{"formula": "ZrCr5P3", "sg": "P21/m", "case": "neutral Zr vacancy, Zr-rich", "xc": "DFT (r2SCAN)", "remark": "ends as Cr on Zr's site beside a vacancy of Cr", "defect formation enthalpy ΔH_f [eV]": 3.27}
{"formula": "tetragonal Zn2Na2O3", "sg": "P4_32_12", "case": "neutral Zn vacancy, at the Zn-rich extreme", "xc": "DFT (r2SCAN)", "remark": "ends as another defect, in which one Na atom has moved into the empty site", "defect formation enthalpy ΔH_f [eV]": 5.04}
{"formula": "zircon-type scandium vanadate", "sg": "I4_1/amd", "case": "neutral O vacancy, at the O-rich extreme", "xc": "DFT (r2SCAN)", "defect formation enthalpy ΔH_f [eV]": 5.43}
{"formula": "tetragonal Al2CuAgS4", "sg": "I-42m", "case": "neutral Al vacancy, at the Al-rich extreme", "xc": "DFT (r2SCAN)", "remark": "ends as Cu on Al's site beside a vacancy of Cu", "defect formation enthalpy ΔH_f [eV]": 3.87}
{"formula": "rhombohedral ordered In0.5Al0.5As", "sg": "R3m", "case": "neutral Al vacancy, at the Al-rich extreme", "xc": "r2SCAN+rVV10", "remark": "ends as As on Al's site beside a vacancy of As", "defect formation enthalpy ΔH_f [eV]": 3.75}
{"formula": "orthorhombic zirconium molybdate", "sg": "Pmn2_1", "case": "neutral Zr vacancy, at the Zr-rich extreme", "xc": "DFT (r2SCAN)", "defect formation enthalpy ΔH_f [eV]": 15.06}
{"formula": "tetragonal PbPd2Tb2", "sg": "P4/mbm", "case": "neutral Pb vacancy, at the Pb-rich extreme", "xc": "DFT (r2SCAN)", "remark": "ends as Pd on Pb's site, 4.8 Å from a vacancy of Pd", "defect formation enthalpy ΔH_f [eV]": 1.84}
{"formula": "monoclinic Cu2SiS3", "case": "neutral Si vacancy, at the Si-rich extreme", "xc": "DFT (r2SCAN)", "remark": "ends as Cu on Si's site beside a vacancy of Cu", "defect formation enthalpy ΔH_f [eV]": 1.99}
{"formula": "Zr2MnPd", "sg": "P4/mmm", "case": "neutral Mn vacancy, Mn-rich", "xc": "DFT (r2SCAN)", "defect formation enthalpy ΔH_f [eV]": 1.65}
{"formula": "orthorhombic SnCuCa", "sg": "Imm2", "case": "neutral Sn vacancy, 4d site (0, 0.1, 0.71), under Sn-rich conditions", "xc": "DFT (r2SCAN)", "remark": "ends as Cu on Sn's site beside a vacancy of Cu", "defect formation enthalpy ΔH_f [eV]": 1.97}
{"formula": "hexagonal PtMgSm", "sg": "P-62m", "case": "neutral Sm vacancy, at the Sm-rich extreme", "xc": "DFT (r2SCAN)", "remark": "ends as Mg on Sm's site beside a vacancy of Mg", "defect formation enthalpy ΔH_f [eV]": 2.33}
{"formula": "trigonal silicon carbide", "sg": "P3m1", "case": "neutral C vacancy, lattice site 1a (0 0 0.15), μ_C at the C-rich limit", "xc": "DFT (r2SCAN)", "defect formation enthalpy ΔH_f [eV]": 4.90}
{"formula": "trigonal Ti3NiS6", "sg": "P-31c", "case": "neutral Ti vacancy, 2b lattice site, (x, y, z) = (0, 0, 0), Ti-rich chemical potential limit", "xc": "DFT (r2SCAN)", "remark": "ends as Ni on Ti's site, 4.4 Å from a vacancy of Ni", "defect formation enthalpy ΔH_f [eV]": 3.91}
{"formula": "delafossite CuInO2", "sg": "R-3m", "case": "neutral In vacancy, In-rich", "xc": "DFT (r2SCAN)", "remark": "ends as Cu on In's site, 4.8 Å from a vacancy of Cu", "defect formation enthalpy ΔH_f [eV]": 4.23}
{"formula": "Hf4TiN4", "sg": "I4/m", "case": "neutral Hf vacancy, Hf-rich", "xc": "DFT (r2SCAN)", "remark": "ends as Ti on Hf's site, 4.5 Å from a vacancy of Ti", "defect formation enthalpy ΔH_f [eV]": 2.20}
{"formula": "trigonal GST-147", "case": "neutral Sb vacancy, 2d position, fractional coordinates 1/3, 2/3, 0.15, antimony-rich environment", "xc": "r2SCAN+rVV10", "remark": "ends as Ge on Sb's site, 4.4 Å from a vacancy of Ge", "defect formation enthalpy ΔH_f [eV]": -0.15}
{"formula": "olivine-type MgCaGeO4", "case": "neutral Ca vacancy, at the Ca-rich extreme", "xc": "DFT (r2SCAN)", "remark": "ends as Mg on Ca's site beside a vacancy of Mg", "defect formation enthalpy ΔH_f [eV]": 11.13}
{"formula": "monoclinic KHoC2O6", "sg": "C2/c", "case": "neutral Ho vacancy, at the Ho-rich extreme", "xc": "DFT (r2SCAN)", "remark": "ends as K on Ho's site, 4.5 Å from a vacancy of K", "defect formation enthalpy ΔH_f [eV]": 15.01}
{"formula": "trigonal Fe5Si", "sg": "P-3m1", "case": "neutral Si vacancy, at the Si-rich extreme", "xc": "DFT (r2SCAN)", "remark": "ends as Fe on Si's site, 4.7 Å from a vacancy of Fe", "defect formation enthalpy ΔH_f [eV]": 2.02}
{"formula": "orthorhombic ZnSiN2", "sg": "Pna21", "case": "neutral Si vacancy, Si-rich", "xc": "DFT (r2SCAN)", "defect formation enthalpy ΔH_f [eV]": 11.03}